HSE06+D3(BJ) run on ordered Zr0.5Ti0.5Se3 (space group Pm) finished: excess enthalpy over a mechanical mixture of P21/m ZrSe3 and P21/m TiSe3 = 14.19 meV/atom